Computed values

DD-r²SCANH run on melilite-type Ca₂CoSi₂O₇, substitutional In on the Co site (In_Co), 1 out of 4 finished: computed widest gap near the Fermi level = 2.942 eV, computed gap between filled and empty levels = 2.240 eV, net spin moment of the cell = 10 μB, largest spin moment on one atom = 2.654 μB
hybrid DFT (HSE06) run on Ca₂Ni₃O₈ [C2/m] finished: shortest distance between two atoms = 1.826 Å